crystal & space group & system & theory & remark & result \\
\hline
YAgOTe & P4/nmm & electrons & HSE06 + spin-orbit coupling & - & thermopower S with 1e+18 carriers/cm³ at 300 K -404 uV/K; thermopower S with 1e+19 carriers/cm³ at 300 K -247 uV/K; thermopower S with 1e+20 carriers/cm³ at 300 K -181 uV/K; thermopower S with 1e+21 carriers/cm³ at 300 K -88 uV/K \\
K$_4$SrU$_3$O$_{12}$ & Im$\bar{3}$m & free holes & r²SCAN + spin-orbit coupling & - & thermopower S with 1e+18 carriers/cm³ at 300 K 603 uV/K; thermopower S with 1e+19 carriers/cm³ at 300 K 405 uV/K; thermopower S with 1e+20 carriers/cm³ at 300 K 215 uV/K; thermopower S with 1e+21 carriers/cm³ at 300 K 71 uV/K \\
Sr$_2$ZnO$_3$ & Pnma & electrons as charge carriers & r²SCAN + spin-orbit coupling & - & thermopower S with 1e+18 carriers/cm³ at 300 K -358 uV/K; thermopower S with 1e+19 carriers/cm³ at 300 K -172 uV/K; thermopower S with 1e+20 carriers/cm³ at 300 K -51 uV/K \\
Sr$_2$Sb$_2$O$_2$Se$_3$ & C2/m & electrons as charge carriers & r²SCAN + spin-orbit coupling & The undoped crystal's own electrons and holes change the coefficient by 10 μV/K or more up to 10¹⁸ per cm³ at 900 K, and the second set's often at heavier doping and lower temperature too. Those values hang on the gap, and on giving electrons and holes the same relaxation time. r2SCAN usually makes a gap too narrow. HSE06 gives these bands a gap of 1.12 eV & thermopower S with 1e+18 carriers/cm³ at 300 K -475 uV/K; thermopower S with 1e+19 carriers/cm³ at 300 K -284 uV/K; thermopower S with 1e+20 carriers/cm³ at 300 K -130 uV/K; thermopower S with 1e+21 carriers/cm³ at 300 K -39 uV/K \\
Th(NO$_3$)$_2$(OH)$_2$·2H$_2$O & C2/c & electrons as charge carriers & HSE06 + spin-orbit coupling & The electrons are so heavy that they may hop rather than move in bands, which the calculation assumes & thermopower S with 1e+18 carriers/cm³ at 300 K -687 uV/K; thermopower S with 1e+19 carriers/cm³ at 300 K -489 uV/K; thermopower S with 1e+20 carriers/cm³ at 300 K -291 uV/K; thermopower S with 1e+21 carriers/cm³ at 300 K -101 uV/K \\
Bi$_2$Te$_2$S & P2$_1$/m & free holes & HSE06 + spin-orbit coupling & - & thermopower S with 1e+18 carriers/cm³ at 300 K -80 uV/K; thermopower S with 1e+19 carriers/cm³ at 300 K 390 uV/K; thermopower S with 1e+20 carriers/cm³ at 300 K 234 uV/K; thermopower S with 1e+21 carriers/cm³ at 300 K 56 uV/K \\
Ga$_4$SnO$_7$ & Pmn2$_1$ & free holes & HSE06 + spin-orbit coupling & - & thermopower S with 1e+18 carriers/cm³ at 300 K 659 uV/K; thermopower S with 1e+19 carriers/cm³ at 300 K 462 uV/K; thermopower S with 1e+20 carriers/cm³ at 300 K 274 uV/K; thermopower S with 1e+21 carriers/cm³ at 300 K 134 uV/K \\
Ag$_3$Bi$_3$TiS$_8$ & R$\bar{3}$m & free holes & HSE06 + spin-orbit coupling & - & thermopower S with 1e+18 carriers/cm³ at 300 K 442 uV/K; thermopower S with 1e+19 carriers/cm³ at 300 K 250 uV/K; thermopower S with 1e+20 carriers/cm³ at 300 K 102 uV/K; thermopower S with 1e+21 carriers/cm³ at 300 K 25 uV/K \\
cobalt sulfarsenide (CoAsS) & P2$_1$3 & free holes & HSE06 + spin-orbit coupling & - & thermopower S with 1e+18 carriers/cm³ at 300 K 552 uV/K; thermopower S with 1e+19 carriers/cm³ at 300 K 356 uV/K; thermopower S with 1e+20 carriers/cm³ at 300 K 181 uV/K; thermopower S with 1e+21 carriers/cm³ at 300 K 66 uV/K \\
lanarkite-type Pb$_2$O(SeO$_4$) & - & free holes & HSE06 + spin-orbit coupling & - & thermopower S with 1e+18 carriers/cm³ at 300 K 625 uV/K; thermopower S with 1e+19 carriers/cm³ at 300 K 427 uV/K; thermopower S with 1e+20 carriers/cm³ at 300 K 231 uV/K; thermopower S with 1e+21 carriers/cm³ at 300 K 57 uV/K \\
Sr$_3$Ga$_2$P$_4$ & Pnnm & electrons as charge carriers & HSE06 + spin-orbit coupling & - & thermopower S with 1e+18 carriers/cm³ at 300 K -485 uV/K; thermopower S with 1e+19 carriers/cm³ at 300 K -290 uV/K; thermopower S with 1e+20 carriers/cm³ at 300 K -117 uV/K; thermopower S with 1e+21 carriers/cm³ at 300 K -15 uV/K \\
CdGa$_4$Sb$_4$Se & R3m & electrons as charge carriers & HSE06 + spin-orbit coupling & - & thermopower S with 1e+18 carriers/cm³ at 300 K -139 uV/K; thermopower S with 1e+19 carriers/cm³ at 300 K -62 uV/K; thermopower S with 1e+20 carriers/cm³ at 300 K -70 uV/K \\